Calculated properties

crystal	case	theory	remark	result
amorphous InGaZnO4 (cooled at 3 K/ps)	O atom (bonded to 3 In and 1 Ga at 1.94 to 2.27 Å), defect-free, quenched sample 1	r2SCAN with semicore states	such values missed their lab check; a learned potential made the glass	C_Q(¹⁷O) 2.81 MHz
clean monoclinic HfO2(001)	ordered monolayer of the phosphonic acid C18H39O3P (R-PO(OH)2 → RPO3H* + H*, R = octadecyl, H* on a surface anion), 3.79 molecules per nm², 1 per cell	optB88-vdW on rev-vdW-DF2 geometries	not checked against measurements	reaction energy per molecule relative to the uncoated surface and gas-phase molecules (negative = favorable) -5.62 eV
wurtzite GaN	interstitial fluorine atom, in its lowest form at each charge	HSE06 hybrid DFT	not checked against measurements	transition level ε(+/-) measured from the VBM 0.73 eV; pressure coefficient of ε(+1/-1) − EV -10 meV/GPa; ∂(E_CBM − ε(+1/-1))/∂P 48 meV/GPa
methylated amorphous SiO2 (a model of SiOCH), with 2.8 Si-CH3 and 1.4 OH per nm², carrying the product of O-H* + Ru(C6H6)(chd) → O-Ru(C6H6)(chd·H)*	reaction Ru(C6H6)(chd·H)* + H2 → RuH(C6H6)(chd·H)* + H* (with that H on an atom that held the fragment), 1.45 nm² cell, gas at 10 Pa	transition-state theory on ωB97M-V//r2SCAN+rVV10	not checked against measurements; a by-product's leaving isn't counted; a lower path may exist; a product has no bond to the surface, and might desorb; one patch of a glass that a learned potential made; other bonds change too; the product can fall back, so it assumes a further step that takes 1 s; the slab may have a lower form; with estimated vibrations	log10 of net reaction events per site per second at 150 °C, disregarding competing reactions -12.9; log10 of net reaction events per site per second at 250 °C, disregarding competing reactions -9.9; log10 of net reaction events per site per second at 350 °C, disregarding competing reactions -8.1; log10 of net reaction events per site per second at 450 °C, disregarding competing reactions -8.2
bare Ru(0001)	reaction HfI4 → HfI3* + I* at a full inhibitor layer of ethanol (bound by EtOH → C2H5O* + ½ H2; 5.7 per nm²), less one molecule per cell,, 1.57 nm² cell, gas at 10 Pa	transition-state theory on r2SCAN+rVV10	not checked against measurements; from a constrained structure, not a true saddle; the inhibitors move aside, over an unknown barrier; the rate leaves out the wait in a deeper state, so may be far too fast; the top may be a constrained point on the way into the layer; with estimated vibrations	log10 of net reaction events per site per second at 150 °C, disregarding competing reactions 2.5; log10 of net reaction events per site per second at 250 °C, disregarding competing reactions 1.7; log10 of net reaction events per site per second at 350 °C, disregarding competing reactions 1.1
Si(110) covered with hydrogen except at the reacting site	band of the rock of SiH3 bonded to Ge (2 modes per cell) at the reacting site after the step SiH4(g) → SiH3* + H* (at two bonded surface atoms (bare Ge and bare Ge)), 1.3 nm² cell	DFT (PBEsol)	the product may have lower forms	harmonic freq. (intensity-weighted avg.) 482 1/cm
adsorbate-free Rh(111)	O atom (bonded to C) of intact adsorbed COS, coverage 1.01 per nm²	r2SCAN ΔSCF on r2SCAN+rVV10 geometries	not checked against measurements; at best metastable, as a reacted form is lower	chemical shift of the oxygen 1s binding energy relative to oxygen bonded to carbon in COS vapour, corrected by adding the work function of the adsorbate-free surface -2.66 eV; O 1s BE shift, initial-state part (adsorbate-free surface WF added, reference: O bonded to C in gas-phase COS) 0.98 eV; final-state contribution to the O 1s core-level shift relative to O bonded to C in gas-phase COS, with the work function of the adsorbate-free surface added -3.64 eV